DFT results

compound & space group & system & method & cell length a [Å] & lattice constant c [Å] & doped-site bond distance d_avg, averaged over the 8 nearest neighbours [Å] & volumetric strain based on volume per atom [%] \\
\hline
Ir-In compound IrIn3 & P42/mnm, no. 136 & silver-on-indium substitution (8-fold site), 1/24 substitution & r2SCAN & 7.026 & 7.274 & 2.923 & -0.130 \\